Calculated properties

crystal & case & theory & remark & result \\
\hline
amorphous In-Ga oxide (In:Ga = 2:1) & In atom (bonded to 6 O; 3.52 Å from the defect) at an O vacancy holding two H (charge 0; as two H on metals; the missing O was bonded to 2 In and 2 Ga; nearest metals Ga at 2.0 Å, Ga at 2.0 Å, In at 2.6 Å, In at 2.6 Å and Ga at 3.5 Å) & r2SCAN & such values missed their lab check, which had only other elements; a learned potential made the glass & quadrupole coupling constant C_Q of ¹¹⁵In -251 MHz; electric field gradient asymmetry parameter 0.61 \\
amorphous In-Zn oxide (In:Zn = 2:1) & In atom (bonded to 5 O; 3.72 Å from the defect) at interstitial H (charge -1; as H on metal; nearest metals In at 1.7 Å, Zn at 1.8 Å, In at 2.1 Å, In at 3.3 Å and In at 3.4 Å) & r2SCAN & such values missed their lab check, which had only other elements; a learned potential made the glass; usually not the lowest form at this charge & quadrupole coupling constant C_Q of ¹¹⁵In -164 MHz; electric field gradient asymmetry parameter 0.49 \\
amorphous In2O3 & In atom (with a share of the trapped electrons; neighbours O at 2.12, 2.15 and 2.22 Å; nearest metal In at 2.82 Å; 1.8 Å from the defect) at an O vacancy with one H 2.6 Å away (charge -1; as H on metal; the missing O was bonded to 4 In; the metals nearest to the vacant site are In at 1.8 Å, In at 2.1 Å, In at 2.3 Å, In at 3.0 Å and In at 3.9 Å) & HSE06 on r²SCAN geometries & such values missed their lab check, which had only other elements; a learned potential made the glass; it may ionize in a larger cell; metals trap two of the electrons, and in HSE06 such forms are almost never as stable as charge +1 & quadrupole coupling constant C_Q of ¹¹⁵In -289 MHz; electric field gradient asymmetry parameter 0.29 \\
a-InGaO (In:Ga = 1:2) & In atom (bonded to 6 O; 3.25 Å from the defect) at an O vacancy holding one H (charge -1; as H on metal; the missing O was bonded to 1 In and 3 Ga; nearest metals Ga at 1.7 Å, Ga at 1.9 Å, Ga at 2.2 Å, In at 2.5 Å and Ga at 3.4 Å) & LAK on r²SCAN geometries & such values missed their lab check, which had only other elements; a learned potential made the glass; it may ionize in a larger cell; metals trap two of the electrons, and in HSE06 such forms are almost never as stable as charge +1 & quadrupole coupling constant C_Q of ¹¹⁵In -170 MHz \\
amorphous mixed oxide of indium, gallium and zinc in the atomic proportions 2:3:1 & In atom (bonded to 6 O; 3.48 Å from the defect) at interstitial H (charge -1; as a hydroxyl; nearest metals Ga at 2.6 Å, Ga at 2.6 Å, Ga at 2.8 Å, Ga at 3.4 Å and Zn at 3.4 Å) & HSE06 on r²SCAN geometries & such values missed their lab check, which had only other elements; a learned potential made the glass; it may ionize in a larger cell; metals trap two of the electrons, and in HSE06 such forms are almost never as stable as charge +1 & quadrupole coupling constant C_Q of ¹¹⁵In 217 MHz \\
amorphous mixed oxide of indium, gallium and zinc in the atomic proportions 2:1:3 & In atom (with a share of the trapped electrons; neighbours O at 2.16, 2.18, 2.23 and 2.39 Å; nearest metal Zn at 2.67 Å; 2.56 Å from the defect) at an O vacancy holding one H (charge -1; as H on metal; the missing O was bonded to 3 In; nearest metals In at 2.1 Å, In at 2.6 Å, In at 2.6 Å, Ga at 2.6 Å and Ga at 3.1 Å) & LAK on r²SCAN geometries & such values missed their lab check, which had only other elements; a learned potential made the glass; the structure isn't a minimum in HSE06; it may ionize in a larger cell; metals trap two of the electrons, and in HSE06 such forms are almost never as stable as charge +1 & quadrupole coupling constant C_Q of ¹¹⁵In -316 MHz; electric field gradient asymmetry parameter 0.35 \\
amorphous mixed oxide of indium, gallium and zinc in the atomic proportions 3:1:1 & In atom (bonded to 5 O; 2.63 Å from the defect) at an O vacancy (charge +2; the missing O was bonded to 3 In and 1 Zn; nearest metals Zn at 2.1 Å, In at 2.3 Å, In at 2.4 Å, In at 2.6 Å and Ga at 3.8 Å) & LAK on r²SCAN geometries & such values missed their lab check, which had only other elements; a learned potential made the glass & quadrupole coupling constant C_Q of ¹¹⁵In -274 MHz \\
amorphous In-Zn oxide (In:Zn = 5:1) & In atom (bonded to 5 O; 2.61 Å from the defect) at interstitial H (charge +1; as a hydroxyl; nearest metals In at 2.6 Å, In at 2.6 Å, In at 2.6 Å, In at 2.8 Å and In at 3.4 Å) & LAK on r²SCAN geometries & such values missed their lab check, which had only other elements; a learned potential made the glass & quadrupole coupling constant C_Q of ¹¹⁵In 167 MHz \\
amorphous In-Zn oxide (In:Zn = 1:1) & In atom (bonded to 5 O; 2.93 Å from the defect) at an O vacancy holding two H (charge +2; as one H on metal and a hydroxyl; the missing O was bonded to 3 In and 1 Zn; nearest metals Zn at 1.8 Å, In at 2.2 Å, In at 2.3 Å, In at 2.8 Å and In at 3.0 Å) & LAK on r²SCAN geometries & such values missed their lab check, which had only other elements; a learned potential made the glass & quadrupole coupling constant C_Q of ¹¹⁵In -75 MHz \\
amorphous In-Ga oxide (In:Ga = 3:1) & In atom (bonded to 6 O at 2.10 to 2.39 Å), defect-free, quenched sample 7 & r2SCAN & such values missed their lab check, which had only other elements; a learned potential made the glass & quadrupole coupling constant C_Q of ¹¹⁵In -157 MHz; electric field gradient asymmetry parameter 0.53 \\
amorphous mixed oxide of indium, gallium and zinc in the atomic proportions 10:1:1 & In atom (bonded to 6 O; 3.79 Å from the defect) at an O vacancy holding one H (charge -1; as H on metal; the missing O was bonded to 2 In and 1 Ga; nearest metals In at 1.6 Å, In at 2.1 Å, Ga at 2.4 Å, Zn at 3.6 Å and In at 3.9 Å) & LAK on r²SCAN geometries & such values missed their lab check, which had only other elements; a learned potential made the glass; it may ionize in a larger cell; metals trap two of the electrons, and in HSE06 such forms are almost never as stable as charge +1 & quadrupole coupling constant C_Q of ¹¹⁵In -113 MHz \\
amorphous In-Ga oxide (In:Ga = 1:1) & In atom (bonded to 5 O; 3.84 Å from the defect) (the lower in coupling of 2 such) at an O vacancy holding one H (charge +1; as H on metal; the missing O was bonded to 1 In and 2 Ga; nearest metals Ga at 1.6 Å, In at 2.1 Å, Ga at 2.1 Å, In at 3.5 Å and Ga at 3.7 Å) & HSE06 on r²SCAN geometries & such values missed their lab check, which had only other elements; a learned potential made the glass & quadrupole coupling constant C_Q of ¹¹⁵In 145 MHz \\